AlAsCdTe (space group R3m) by SevenNet-l3i5 (machine-learned potential) → isotropic shear modulus μ (Hill approximation) 18.26 GPa, E_VRH 48.49 GPa, elastic tensor component C11 73.83 GPa, elastic tensor component C12 34.06 GPa, elastic tensor component C13 29.96 GPa, elastic tensor component C33 86.95 GPa
CoPtNi2Si4 (space group Pm) by PET-OMat-S (machine-learned potential) → isotropic shear modulus μ (Hill approximation) 76.70 GPa, E_VRH 200.8 GPa, Poisson's ratio (Voigt–Reuss–Hill average) 0.309, longitudinal wave velocity of the polycrystalline aggregate 5.956 km s⁻¹, transverse elastic wave velocity in the polycrystal 3.133 km s⁻¹, θD^el 445.3 K